Simulation summary

1. I2Te2Th [C2/m], sheet, 1L: rVV10 calculated bandgap energy 1.38 eV
2. α-Ga2O3 [R-3c], (0001) surface, 6.7 Å film: rSCAN calculated smallest direct gap 3.891 eV; vs measured: bulk Ga2O3 (α (corundum), R-3c): smallest direct gap = 5.3 eV
3. Co2Ge2Y [I4/mmm], (100) facet, slab thickness = 5.9 Å: PBEsol surface energy 2.06 J/m^2
4. Pt, neutral vacancy (VPt), relative to the pure elements, supercell of 27 atoms: PBE defect formation energy 0.70 eV; vs measured: Pt (Fm-3m): vacancy formation energy = 1.4 eV (quenched-in resistivity)
5. CuO [P4_2/mmc], (101) facet, slab thickness = 10.3 Å: RPBE near-Fermi-level density of states (DOS, window half-width ≈ 0.2 eV) 0.621 states/eV per atom
6. half-Heusler MgPtSb, (110) facet, slab thickness = 9.0 Å: PBE calculated bandgap energy 0.00 eV
7. BiSb3Se2Te3S [Cm]: PET-OMAD-S+D3(BJ) (machine-learned potential) formation energy -0.21 eV per atom
8. Cr3HfN4 [Pm-3m]: PBEsol (remark: not the ground state; doubtful) near-Fermi-level density of states (DOS, window half-width ≈ 0.4 eV) 0.433 states/eV per atom
9. NiO2Sr [Cmcm]: PBEsol magnetization M 0.10 μ_B/atom
10. matlockite-type BaFCl [P4/nmm]: PBE calculated width of the largest electronic gap close to E_F 5.404 eV, calculated energy of the lowest unoccupied state relative to the highest occupied state 5.404 eV
11. perovskite F3KMg [Pm-3m], neutral potassium monovacancy (VK), calculated in a cell of 40 atoms: LDA (remark: doubtful) total spin magnetic moment of the cell 0.002 Bohr magnetons, largest atomic spin magnetic moment 0.000 Bohr magnetons
12. 6H-CdI2 [P3m1], sheet, N = 3 layers: PBE+D3(BJ) nearest-neighbor distance averaged over all atoms 2.999 Å, thickness between the outermost atoms 17.20 Å, average interlayer spacing 6.863 Å
13. O3PdSe [P2_1/m], sheet, 1L: rev-vdW-DF2 conduction-band effective mass 1.92 m₀
14. C40 Ge2Ta: MACE-MPA-0 (machine-learned potential) formation energy -0.23 eV per atom
15. AlAsBSb [R3m], (11-20) facet, slab thickness = 7.8 Å: LDA (remark: doubtful: it includes the strain energy of another functional's geometry) surface energy 0.38 J/m^2
16. vulcanite (CuTe), sheet, 1L: PBE+D3 work function φ 4.42 eV
17. AlAsIn2P2 [Cm]: r²SCAN+D3(BJ) (remark: doubtful: it includes the strain energy of another functional's geometry) formation energy -0.44 eV per atom
18. Bi2TeSe2 [C2/m], sheet, 2 layers: PET-MAD-S 1.6+D3(BJ) (machine-learned potential) cleaving energy 0.35 J/m^2
19. Ge3N4 [I-43d], carbon incorporated on the nitrogen sublattice (CN), x_C = 12.5%: SCAN calculated energy of the lowest unoccupied state relative to the highest occupied state 0.771 eV
20. AuSn2 [Pbca], (100) facet, slab thickness = 10.4 Å: r2SCAN near-Fermi-level density of states (DOS, window half-width ≈ 0.2 eV) 0.435 states/eV per atom
21. SSeTe2Zn4 [Cm], neutral tellurium-on-sulfur antisite defect (TeS), relative to the pure elements, supercell of 32 atoms: r2SCAN defect formation energy 0.80 eV
22. BaCClNS [P2_1/m], (010) facet, slab thickness = 4.6 Å: HSE06@PBE calculated bandgap energy 5.37 eV
23. NbS2Se4TaW, neutral selenium monovacancy (VSe) (site 2 of 4) in a sheet, relative to the pure elements, supercell of 27 atoms: PBEsol defect formation energy 2.78 eV
24. CdTe, chlorine incorporated on the tellurium sublattice (ClTe), 1 out of 16: r2SCAN unit cell dimension a 6.557 Å, average distance from the dopant site to its 4 nearest neighbors 2.823 Å, ΔV/V (per-atom volumes) -0.043 %